First-principles data

Crystal & Symmetry & Case & measured & Method & Formation energy [eV/atom] \\
\hline
SrCoO$_{2}$ & Cmmm, no. 65 & - & - & r2SCAN & -2.06 \\
HgGe(BO$_{3}$)$_{2}$ & R$\bar{3}$, no. 148 & - & - & r2SCAN & -1.90 \\
tetragonal lead sulfocyanate (Pb(SCN)2) & P-4m2 & - & Pb(SCN)2 (C2/c): formation enthalpy = 115.06 kJ/mol & r2SCAN & 0.13 \\
La$_{4}$Ac$_{2}$B$_{2}$N$_{7}$ & C2/m, no. 12 & - & - & PBEsol & -1.34 \\
Ga$_{3}$BO$_{6}$ & Pna2$_{1}$, no. 33 & - & - & r2SCAN & -2.12 \\
Rb2SrHfO4 & I-4 & - & - & r2SCAN & -2.69 \\
Ag$_{2}$CuSbS$_{4}$ & Pmn2$_{1}$, no. 31 & - & - & r2SCAN & -0.21 \\
Li2CoGe & F-43m & no spin & - & r2SCAN & -0.13 \\
ZrMnSi & Pnma, no. 62 & - & - & r2SCAN & -0.77 \\
Pa$_{2}$CS$_{3}$ & Pccm, no. 49 & - & - & r2SCAN+rVV10 & -1.50 \\
Tc$_{3}$BeAlSi$_{4}$ & Imm2, no. 44 & - & - & r2SCAN & -0.58 \\
Ca$_{4}$AgSi$_{4}$ & Immm, no. 71 & - & - & r2SCAN & -0.51 \\
MgGaCl$_{3}$ & R3m, no. 160 & - & - & r2SCAN & -1.55 \\
CoSBr & Pmmn, no. 59 & - & - & r2SCAN+rVV10 & -0.50 \\
Tl$_{2}$IBr & P6$_{3}$/mmc, no. 194 & - & - & r2SCAN+rVV10 & -0.81 \\
Y$_{3}$Ru & Pnma, no. 62 & - & - & r2SCAN & -0.29 \\
CuZnTeI & R3m, no. 160 & - & - & HSE06 & -0.49 \\
RbWN$_{2}$ & Fd$\bar{3}$m, no. 227 & - & - & PBEsol & -0.47 \\
KBF$_{4}$ & F$\bar{4}$3m, no. 216 & - & KBF4 (Pnma): formation enthalpy = -1887 kJ/mol (single crystal, 298 K, reaction calorimetry) & r2SCAN+rVV10 & -3.15 \\
NaAlVO$_{4}$F & C2/c, no. 15 & - & - & r2SCAN & -2.94 \\
CaPdF4 & I4/mcm & - & - & r2SCAN & -2.82 \\
SrAuZn & Pnma, no. 62 & - & - & r2SCAN+rVV10 & -0.58 \\
P2TeO7 & P-1 & - & P2TeO7 (phase not stated): formation enthalpy = -1925.9 kJ/mol (298 K) & r2SCAN+rVV10 & -1.95 \\
CsSb(PO$_{4}$)$_{2}$ & R$\bar{3}$, no. 148 & - & - & r2SCAN & -2.19 \\
Ra$_{2}$NiPdH$_{6}$ & I4mm, no. 107 & - & - & r2SCAN & -0.44 \\
SnS & P2$_{1}$/m, no. 11 & - & SnS (Pnma): formation enthalpy = -100 kJ/mol (298 K) & r2SCAN+rVV10 & -0.50 \\
Lu$_{3}$YB$_{4}$ & R$\bar{3}$m, no. 166 & - & - & r2SCAN & -0.52 \\
Rb$_{2}$Te$_{9}$ & C2, no. 5 & - & - & r2SCAN+rVV10 & -0.26 \\
orthorhombic Ho$_{2}$TiO$_{5}$ & - & - & - & r2SCAN & -3.79 \\
GeF3 & R-3 & - & - & r2SCAN & -2.42 \\
Sr$_{2}$NbMoO$_{6}$ & Fm$\bar{3}$m, no. 225 & - & - & r2SCAN & -2.91 \\
TlGeCl$_{3}$ & P2$_{1}$/m, no. 11 & - & - & r2SCAN+rVV10 & -1.10 \\